First-principles data

TiTaAl4 (space group Imma) / GGA-PBEsol / longest distance from Ta to its first shell of neighbours 3.089 Å
TiMoAl6 (space group P4/mmm), +1% uniaxial strain along [001] / EAM (force field) (remark: doubtful: it relaxed to a cell whose proportions differ from the given one's by over 8%) / energy relative to the unstrained cell 0.185 meV/atom / uniaxial stress, positive in tension 0.362 GPa
SnAs2S2Te2 (space group I-4m2) / GGA-PBE / density 5.424 g/cm³ / mean distance to the nearest neighbour 2.729 Å / lattice constant a 5.825 Å / lattice constant c 10.61 Å / mean distance from the As site to its first shell of neighbours 2.820 Å
ZnHgSTe (space group P3m1), P = 1.5 GPa / GGA-PBEsol / change in volume -2.826 %
ZnSnO2 (space group P4mm) / LDA (VWN) (remark: doubtful) / hole mass (harmonic mean over directions) 1.003 m_e
ordered Ge1.5Si1.5N4 (space group C2) / SevenNet-0 (machine-learned potential) / energy of formation -0.56 eV/atom
VTiSiGe (space group Pmm2), +1.2% biaxial strain parallel to (001) / GGA-PBE / computed band gap 0.00 eV
CsCl-type titanium monoaluminide / SCAN (remark: doubtful: it includes the strain energy of another functional's geometry) / energy relative to the P-6m2 structure -14.10 meV/atom
PtSe2, sheet, -0.75% biaxial strain in its plane / PET-OMat-S (machine-learned potential) / energy relative to the unstrained cell 1.192 meV/atom / mean in-plane stress, positive in tension -0.632 N/m
NbTaNa2O6 (space group Pm) / GGA-PBEsol / mean distance from the Na site to its 12 nearest neighbours 2.800 Å
CuFeBC (space group Amm2) / PET-OMat-S (machine-learned potential) (remark: not the ground state) / shear modulus (Hill average) 60.28 GPa / Young's modulus (Hill average) 160.7 GPa / Poisson's ratio (Hill average) 0.333 / longitudinal speed of sound in a polycrystal 5.876 km/s / transverse speed of sound in a polycrystal 2.940 km/s / elastic Debye temperature 481.8 K
VWCr2N4 (space group P3m1) / MACE-MPA-0 (machine-learned potential) / volume 8.9 Å³/atom